## hexagonal Y2Au2Te [P-6m2]
MACE-MPA-0 (machine-learned potential) results
elastic stiffness constant C44: 16.37 GPa
Hill-averaged Poisson ratio: 0.369
longitudinal wave velocity of the polycrystalline aggregate: 3.333 km/s
isotropic aggregate VS: 1.516 km/s
θD from elastic constants: 169.6 K

## tetragonal Ca2MgNAs [P4/mmm]
SevenNet-0 (machine-learned potential) results
elastic stiffness constant C44: 42.90 GPa
Hill-averaged Poisson ratio: 0.265
longitudinal wave velocity of the polycrystalline aggregate: 6.168 km/s
isotropic aggregate VS: 3.487 km/s
θD from elastic constants: 428.5 K

## hexagonal TiNiCuAl [P6_3mc]
EAM (force field) results
elastic stiffness constant C44: 19.15 GPa
Hill-averaged Poisson ratio: 0.374
longitudinal wave velocity of the polycrystalline aggregate: 4.449 km/s
isotropic aggregate VS: 1.994 km/s
θD from elastic constants: 270.7 K

## tetragonal CoRh2Ir [I-4m2]
SevenNet-l3i5 (machine-learned potential) results
elastic stiffness constant C44: 136.5 GPa
Hill-averaged Poisson ratio: 0.337
longitudinal wave velocity of the polycrystalline aggregate: 5.131 km/s
isotropic aggregate VS: 2.547 km/s
θD from elastic constants: 357.4 K

## Ti2NbSn [Fm-3m]
PBEsol results
elastic stiffness constant C44: 53.68 GPa
direction-averaged Drude plasma frequency: 3.789 eV
orientationally averaged ρλ figure of merit: 11.88 10⁻¹⁶ Ω m²
Hill-averaged Poisson ratio: 0.366
longitudinal wave velocity of the polycrystalline aggregate: 5.238 km/s
isotropic aggregate VS: 2.408 km/s

## Lu2PdAg [P4/mmm]
MACE-MPA-0 (machine-learned potential) results
elastic stiffness constant C44: 30.51 GPa
Hill-averaged Poisson ratio: 0.332
longitudinal wave velocity of the polycrystalline aggregate: 3.305 km/s
isotropic aggregate VS: 1.658 km/s
θD from elastic constants: 198.8 K

## tetragonal PtCu2Al [P4/mmm]
PET-OMAD-S (machine-learned potential) results
elastic stiffness constant C44: 87.29 GPa
Hill-averaged Poisson ratio: 0.324
longitudinal wave velocity of the polycrystalline aggregate: 4.846 km/s
isotropic aggregate VS: 2.475 km/s
θD from elastic constants: 352.6 K

## rhombohedral HfNbC2 [R3m]
PET-OMat-S (machine-learned potential) results
elastic stiffness constant C44: 80.08 GPa
Hill-averaged Poisson ratio: 0.281
longitudinal wave velocity of the polycrystalline aggregate: 6.362 km/s
isotropic aggregate VS: 3.509 km/s
θD from elastic constants: 504.8 K

## hexagonal CaAuSb [P6_3mc]
PET-OMAD-S (machine-learned potential) results
elastic stiffness constant C44: 36.46 GPa
Hill-averaged Poisson ratio: 0.290
longitudinal wave velocity of the polycrystalline aggregate: 3.463 km/s
isotropic aggregate VS: 1.883 km/s
θD from elastic constants: 217.8 K

## hexagonal Hf3W3Ge2Si [P-62m]
MACE-MPA-0 (machine-learned potential) results
elastic stiffness constant C44: 97.76 GPa
Hill-averaged Poisson ratio: 0.305
longitudinal wave velocity of the polycrystalline aggregate: 4.840 km/s
isotropic aggregate VS: 2.563 km/s
θD from elastic constants: 333.5 K

## tetragonal IrPt2Sn [P4/mmm]
PET-OMat-S (machine-learned potential) results
elastic stiffness constant C44: 98.59 GPa
Hill-averaged Poisson ratio: 0.326
longitudinal wave velocity of the polycrystalline aggregate: 4.270 km/s
isotropic aggregate VS: 2.171 km/s
θD from elastic constants: 285.4 K

## rhombohedral RhCo4 [R-3m]
PET-OMat-S (machine-learned potential) results
elastic stiffness constant C44: 87.07 GPa
Hill-averaged Poisson ratio: 0.255
longitudinal wave velocity of the polycrystalline aggregate: 5.706 km/s
isotropic aggregate VS: 3.274 km/s
θD from elastic constants: 476.8 K